[PBEsol+DMFT] Ta5VCN5 [P3m1], neutral vanadium vacancy, cell size N_atoms = 48: largest long-lived d-shell local moment in the paramagnetic state = 0.497 μB, largest instantaneous d-shell moment m_inst = 1.744 μB
[r2SCAN+SOC] Mg3Cd2HgTe6 [P3m1], neutral antisite Cd on the Mg sublattice (site 3 of 3), 48-atom supercell, elemental reference states (remark: doubtful: it includes the strain energy of another functional's geometry): ΔEf = 1.0 eV
[HSE06] ScZrSi [P31m], Al-for-Si substitution (next to 6 Sc and 3 Zr), site fraction 1/18: D(E) averaged from about 0.4 eV below to about 0.4 eV above EF = 0.736 states/eV per atom
[HSE06] ZrVO4 [C2/m], F-for-O substitution (site 2 of 4), 6.25% F doping: calculated width of the largest electronic gap close to EF = 2.670 eV, calculated occupied-unoccupied gap = 2.670 eV, total magnetic moment per cell = 5 μB, highest spin moment of any atom = 1.623 μB
[r2SCAN] WMoGe2Si2 [P4/mmm], neutral Mo vacancy, cell size N_atoms = 24: D(E) averaged from about 0.4 eV below to about 0.4 eV above EF = 0.203 states/eV per atom
[HISS] KNaTeBr6 [P312]: calculated VBM–CBM gap = 3.5 eV
[r2SCAN] SrNi2Ge [P63/mmc], Cu-for-Ni substitution, site fraction 1/16: substitution energy = 0.2 eV
[r2SCAN+SOC] MoPd5 [Cmmm]: V/N = 15 Å³/atom
[r2SCAN] Hf3Zr5N8 [P-1], neutral Zr vacancy (site 2 of 3), 32-atom supercell, elemental reference states: ΔEf = 2.5 eV
[PBEsol+DMFT] Ba2Ag2NiO2Se2 [I4/mmm], S-for-Se substitution, site fraction 1/8: largest long-lived d-shell local moment in the paramagnetic state = 1.654 μB, largest instantaneous d-shell moment m_inst = 1.738 μB
[PBEsol] Hf6VBi2 [P31m], Sn-for-Bi substitution, site fraction 1/6: D(E) averaged from about 0.4 eV below to about 0.4 eV above EF = 0.777 states/eV per atom
[HSE06+BSE] Tl2ZnF4 [I4/mmm], (001) face, film 6.9 angstroms in thickness: binding energy of the first direct exciton = 1.416 eV, energy of the first bright exciton = 3.900 eV
[WC] Nb2VGa3F18 [P-1] (remark: doubtful: it includes the strain energy of another functional's geometry): ΔE_mix vs. R-3 NbGaF6 and R-3 VGaF6 = 59.20 meV/atom
[PET-MAD-S 1.6 (machine-learned potential)] Cu2Au6In [Immm]: arithmetic mean of the Voigt and Reuss shear moduli = 17.46 GPa, VRH-averaged elastic modulus E = 49.69 GPa, maximum phonon frequency at Γ (simulation cell) = 141.6 cm^-1, VRH Poisson's ratio = 0.423, speed of sound (longitudinal, polycrystalline) = 2.901 km s⁻¹, aggregate shear-wave velocity VS = 1.061 km s⁻¹
[PET-MAD-S 1.6 (machine-learned potential)] In4Bi3 [R-3], neutral In vacancy (site 2 of 3), 28-atom cell, In-rich growth conditions: ΔEf = 0.1 eV
[PBEsol] Li2TiN2 [P-3m1], (11-20) surface, 9.1 Å film: E_surf = 1.6 J/m²
[mBJ] BaCN2 [R-3c], B-for-C substitution, site fraction 1/12: total magnetic moment per cell = 1 μB, highest spin moment of any atom = 0.427 μB
[HSE06] Cs6Li9S2Br13 [P1], mid pair: minimum S–S separation = 2.129 Å
[PBEsol] Ce3AlC [Pm-3m], Zn-for-Al substitution, site fraction 1/8: substitution energy = 0.6 eV
[r2SCAN+SOC] Pt5Zn2Al [Pbam]: D(E) averaged from about 0.4 eV below to about 0.4 eV above EF = 0.367 states/eV per atom
[CHGNet 0.3.0 (machine-learned potential)] CeSI [Pbca], (001) face, film 11.1 angstroms in thickness: E_surf = 0.4 J/m²
[BEEF-vdW] TiVInC [P63mc]: calculated VBM–CBM gap = 0.0 eV
[HSE06+D3(BJ)] Sb2AsS2 [C2/m], Pb-for-As substitution, site fraction 1/6: calculated width of the largest electronic gap close to EF = 0.365 eV, calculated occupied-unoccupied gap = 0.000 eV
[HISS] In5P2AsSb2 [Imm2], (100) face, film 6.5 angstroms in thickness: electron affinity (EA) = 4.4 eV
[LDA] GaAl3As4 [Cm], neutral As interstitial, cell size N_atoms = 32 (remark: doubtful): total magnetic moment per cell = 0.000 μB, highest spin moment of any atom = 0.000 μB
[HSE06] Nb6Mo5Co [Immm], (001) face, film 20.2 angstroms in thickness: D(E) averaged from about 0.2 eV below to about 0.2 eV above EF = 0.569 states/eV per atom
[PBEsol] YFeB [P4/nmm], (100) face, film 3.5 angstroms in thickness: E_surf = 2.1 J/m²
[HSE06] FrNa2Bi, slab model of the (010) surface, around 8 Å in thickness, indices relative to the ordered structure's axes, outermost Na exchanged for K: calculated minimum vertical band gap = 0.354 eV
[PBEsol] Ti2Pt2GeSi [R3m] (remark: doubtful): static dielectric constant = 24
[PBEsol] LuPd4 [I4/m]: formation energy per atom = -0.7 eV per atom
[r2SCAN] Ba2LaFeO6 [Fm-3m], Zr-for-La substitution, site fraction 1/4: highest spin moment of any atom = 2.948 μB
[HSE06+D3(BJ)] Mg2Al2Se3Te2 [P-3m1]: calculated width of the largest electronic gap close to EF = 2.623 eV, calculated occupied-unoccupied gap = 2.623 eV